| Crystal | Theory | Crystal density [g/cm^3] | Energy above the lowest-energy combination of other phases [meV/atom] | Cohesive energy (E$_{coh}$) [eV atom⁻¹] | experiment |
|---|---|---|---|---|---|
| monoclinic Cu$_2$GeS$_3$ | r2SCAN+rVV10 | 4.54 | 8 | 4.00 | density 4.36 g/cm³ |